At the r2SCAN meta-GGA level, GaAl4P5 (space group Imm2, orthorhombic) shows a principal EFG component Vzz at the Ga site of -0.081 ×10²¹ V/m², an EFG asymmetry (Ga) of 0.69, a Ga quadrupolar coupling constant CQ (absolute value) of 0.334 MHz and a highest zero-field quadrupole resonance frequency of the Ga nuclei of 0.179 MHz.

According to r2SCAN meta-GGA, Rb2SrCd2O4 (space group C2/m, monoclinic) has an n-type DOS effective mass of 0.47 mₑ, an effective density of states at the conduction band edge at 300 K of 8.1e+18 cm⁻³, an energy separation to the next conduction band of 2.38 eV, a hole effective mass mh* of 4.2 mₑ, a hole DOS mass mdh of 9.5 mₑ and an effective density of states in the valence band at 300 K of 7.3e+20 cm⁻³.

At the r2SCAN meta-GGA level, Ni2Pt8Ge (space group C2/m, monoclinic) shows a number of electrons in occupied 4p states per Ge atom of 2.7 and an occupied Ge 4p band centre relative to EF of -5.25 eV.

According to r2SCAN meta-GGA, Ca3Pd7Ag2 (space group R-3m, rhombohedral) has a formation enthalpy of -0.55 eV per atom.

At the r2SCAN meta-GGA level, MgPt2In4 (space group R-3m) shows a hyperbolic bandwidth of 0.00 eV and an average interband contribution to Im(ε) in the 800–2500 nm range of 46.

At the r2SCAN meta-GGA level, AcGaIO6 (space group P312) shows a minimum gallium–oxygen bond distance d_min of 1.99 Å, a minimum iodine–oxygen bond distance d_min of 2.00 Å and a minimum actinium–oxygen bond distance d_min of 2.55 Å.

At the r2SCAN meta-GGA level, Sr2Zn3InGe4 (space group P-4m2) shows an elastic shear modulus of 27.6 GPa, an elastic modulus of 71.9 GPa, a ν of 0.30, a crystal density of 5.98 g/cc, a bulk modulus of 60.4 GPa and a universal anisotropy factor AU of 1.8.

At the r2SCAN meta-GGA level, CaMnRuGe2 (space group I-4m2) shows a theoretical band gap of 0.00 eV.

At the r2SCAN+U level, K3LiPu2O9 (space group P-3m1, trigonal) shows a number of electrons in occupied 2p states per O atom of 4.6 and an occupied O 2p band center relative to the valence band maximum of -2.08 eV.

According to r2SCAN meta-GGA, TiV5Sn2 (space group P-4m2, tetragonal) has a shortest V–V distance of 2.50 Å, a minimum titanium–vanadium bond distance d_min of 2.54 Å and a minimum vanadium–tin bond distance d_min of 2.82 Å.

According to r2SCAN+rVV10, LiHSO4 (space group P21/c, monoclinic) has a principal EFG component Vzz at the Li site of 0.054 ×10²¹ V/m², an EFG asymmetry (Li) of 0.73, a Li quadrupolar coupling constant CQ (absolute value) of 0.052 MHz, a highest zero-field quadrupole resonance frequency of the Li nuclei of 0.028 MHz, a principal EFG component Vzz at the H site of 2.63 ×10²¹ V/m² and an EFG asymmetry (H) of 0.16.

At the r2SCAN + spin-orbit coupling level, Cr2MnGeN (space group I4/mcm) shows a magnetic anisotropy constant K of -0.65 MJ/m³, a magnetic anisotropy ΔE of -0.080 meV per magnetic atom and a net spin magnetization of 0.18 T.

At the r2SCAN+U level, Y2ScVO6 (space group R3) shows a V quadrupolar coupling constant CQ (absolute value) of 10.5 MHz and a highest zero-field quadrupole resonance frequency of the V nuclei of 2.25 MHz.

At the r2SCAN meta-GGA level, Y2Pt2Al (space group Immm) shows a mean Bader charge on yttrium atoms of 1.70 e, a mean Bader charge on platinum atoms of -2.28 e and a mean Bader charge on aluminum atoms of 1.16 e.

According to r2SCAN meta-GGA, Rh5CuZn6 (space group Immm, orthorhombic) has an absorptive part of the interband relative permittivity at 0.5 eV of 50, an absorptive part of the interband relative permittivity at 0.75 eV of 26, an absorptive part of the interband relative permittivity at 1 eV of 19, an absorptive part of the interband relative permittivity at 1.25 eV of 18, an absorptive part of the interband relative permittivity at 1.5 eV of 19 and an absorptive part of the interband relative permittivity at 2 eV of 20.

At the r2SCAN meta-GGA level, SrCrNiP2 (space group I-4m2, tetragonal) shows an elastic tensor component C11 of 174 GPa, an elastic tensor component C12 of 43.8 GPa, an elastic tensor component C13 of 48.0 GPa, an elastic tensor component C33 of 104 GPa, an elastic tensor component C44 of 35.2 GPa and an elastic tensor component C66 of 70.3 GPa.